Mg2B (C2/m, No. 12), P_{B}, site fraction 1/18 / HSE06 / electronic DOS in a window of about ±0.4 eV centered on the Fermi energy: 0.253 states/eV per atom